Calculated properties

Task: estimate the DFT (r2SCAN) result for hafnium at the zirconium position (Hf<sub>Zr</sub>) in tetragonal Zr<sub>2</sub>Ir<sub>2</sub>NiCuAl<sub>2</sub> (P-4m2) (dopant: Hf, 12.5%).
Answer: density of electronic states g(E) within roughly 0.4 eV on either side of the Fermi level 0.596 states/eV per atom

Q: What does r²SCAN+SOC give for orthorhombic Ag<sub>3</sub>Sn (Cmcm) (remark: doubtful)?
A: The density of electronic states g(E) within roughly 0.4 eV on either side of the Fermi level is 0.289 states/eV per atom.

Q: What does r²SCAN+rVV10 give for a neutral vacancy on the sodium sublattice (V<sub>Na</sub>) in rhombohedral NaMnCl<sub>3</sub> (R-3) (30-atom supercell, elemental reference states)?
A: The formation energy is 4.00 eV.

Task: estimate the DFT-LDA result for the (001) facet of orthorhombic AgInBi (Immm) (11.7 Å thick) (remark: doubtful).
Answer: density of electronic states g(E) within roughly 0.2 eV on either side of the Fermi level 0.568 states/eV per atom

Task: estimate the DFT-LDA result for a neutral Br vacancy (site 1 of 2) in Cs2AsBr5 (I4mm) (32-atom cell, from the pure elements) (remark: doubtful: it includes the strain energy of another functional's geometry).
Answer: formation energy 2.19 eV

Task: estimate the r²SCAN+rVV10 result for tetragonal Zr<sub>2</sub>PdAu<sub>3</sub> (P4mm).
Answer: density of electronic states g(E) within roughly 0.4 eV on either side of the Fermi level 0.374 states/eV per atom

Q: What does DFT-LDA give for a neutral vacancy on the iron sublattice (V<sub>Fe</sub>) (site 4 of 4) in rhombohedral Fe<sub>7</sub>Co (R-3m) (supercell size: 32 atoms)?
A: The density of electronic states g(E) within roughly 0.4 eV on either side of the Fermi level is 1.069 states/eV per atom, the degree of spin polarisation around E<sub>F</sub> is 3.65 %, the total spin magnetic moment of the cell is 70.89 Bohr magnetons and the largest on-site spin moment is 2.568 Bohr magnetons.

Task: estimate the DFT (PBEsol) result for the (110) facet of tetragonal TiRu<sub>3</sub>RhAl<sub>3</sub> (P4mm) (10.6 Å thick).
Answer: density of electronic states g(E) within roughly 0.2 eV on either side of the Fermi level 0.816 states/eV per atom

Q: What does WC give for triclinic Ba<sub>6</sub>FeCoC<sub>8</sub> (P-1)?
A: The magnetic moment per atom is 0.08 μB per atom.

Q: What does LAK give for Ta6OsRu (P4/mmm)?
A: The density of electronic states g(E) within roughly 0.4 eV on either side of the Fermi level is 0.458 states/eV per atom and the mixing enthalpy with respect to P4/mmm Ta<sub>3</sub>Ru and P4/mmm Ta<sub>3</sub>Os is -3.464 meV atom⁻¹.

Task: estimate the DFT (r2SCAN) result for trigonal Ge<sub>2</sub>Si<sub>5</sub>C (P3m1).
Answer: density of electronic states g(E) within roughly 0.4 eV on either side of the Fermi level 0.062 states/eV per atom

Task: estimate the HISS result for orthorhombic LaPdZn<sub>2</sub>Si (Imm2).
Answer: density of electronic states g(E) within roughly 0.2 eV on either side of the Fermi level 0.358 states/eV per atom

Task: estimate the DFT (r2SCAN) result for hexagonal IrCo (P-6m2).
Answer: density of electronic states g(E) within roughly 0.2 eV on either side of the Fermi level 0.793 states/eV per atom, average Fermi velocity 4.220 10⁵ m/s, degree of spin polarisation around E<sub>F</sub> -30.12 % and largest on-site spin moment 2.121 Bohr magnetons

Q: What does DFT (PBEsol) give for the (110) surface of VMnCoSi (F-43m) (4.0 Å film) (remark: doubtful)?
A: The surface formation energy is 2.55 J/m^2.

Q: What does DFT-LDA give for a neutral vacancy on the plutonium sublattice (V<sub>Pu</sub>) in cubic Laves phase PuPt<sub>2</sub> (Pt-rich limit, 24-atom supercell) (remark: doubtful: it includes the strain energy of another functional's geometry)?
A: The formation energy is 0.30 eV.

Q: What does WC give for rhombohedral Sr<sub>2</sub>OsRhO<sub>6</sub> (R-3) (remark: doubtful: it includes the strain energy of another functional's geometry)?
A: The formation energy from the elements is -1.79 eV per atom.